1. Ru(0001) whose terrace holds 1.0 Br atoms per nm², etch step *RuBr + *Br → RuBr2(g) (the Ru is an adatom, and takes Br from the terrace), 1.01 nm² cell: r²SCAN+rVV10 Ru-Br separation at the saddle point (bond formed in the reaction) 3.09 Å, Ru–Br distance at the saddle point, shorter of two bonds broken by the reaction 2.54 Å, Ru–Br distance at the saddle point, longer of two bonds broken by the reaction 2.61 Å, lower bound on the imaginary frequency of the transition state 66 cm^-1